Computed values

crystal & symmetry & system & method & result & measured \\
\hline
Ta$_{2}$WCP & Cmcm & - & r²SCAN & magnetization M 0.0 μ_B/atom & - \\
sodium lithium sulfide (NaLiS) & P$\bar{4}$3m & - & HSE06 & theoretical minimum direct energy gap 4.20 eV & - \\
NaAg(OH)$_{2}$ & C2/m & - & HSE06 & theoretical band-gap energy 2.9 eV & - \\
Mn2O3 & C2/c & - & r²SCAN+U & density 5.05 g cm⁻³; decomposition energy ΔE$_{d}$ (compound minus competing phases) 42 meV atom⁻¹ & Mn2O3 (phase not stated): density = 4.8 g/cm³ \\
lithium ruthenium silicide (LiRu$_{2}$Si) & Fm$\bar{3}$m & - & PBE & density 8.06 g cm⁻³; decomposition energy ΔE$_{d}$ (compound minus competing phases) -14 meV atom⁻¹; E$_{coh}$ per atom 5.25 eV atom⁻¹; electronic density of states at the Fermi level N(E$_{F}$) 0.95 per eV per atom & - \\
Na$_{2}$Ba$_{2}$OTe$_{2}$ & I4/mmm & start: r²SCAN & G0W0 from r²SCAN & lowest direct r2SCAN+G0W0 bandgap 3.32 eV; direct QP gap minus fundamental QP gap (G_0W_0 from r2SCAN) 0.16 eV & - \\
lithium fluoride (LiF) & - & gap: HSE06 & the Bethe-Salpeter equation (on r²SCAN's bands) & BSE binding energy of the lowest singlet exciton 2.348 eV; splitting between the lowest singlet and the lowest bright exciton 0.000 meV; energy spacing from the lowest singlet exciton (S$_{1}$) to the first nondark one 0.000 meV; total oscillator strength per unit volume of the lowest-energy bright exciton 29.82 per nm³; first bright exciton's oscillator strength in its most strongly absorbed polarisation 29.8 per nm³; exciton singlet–triplet splitting 398.9 meV & exciton binding energy = 1600 meV \\
K2MgSiS4 & P21 & - & r²SCAN+rVV10 & density 2.15 g cm⁻³; decomposition energy ΔE$_{d}$ (compound minus competing phases) 40 meV atom⁻¹; E$_{coh}$ per atom 3.96 eV atom⁻¹ & - \\